[LC-ωPBE] triclinic MgGa2S2Se2 (space group P1, triclinic): calculated bandgap energy = 8.35 eV
[HSE06] rhombohedral CoRhCl6 (space group R-3, rhombohedral), at 12 GPa: calculated bandgap energy = 1.70 eV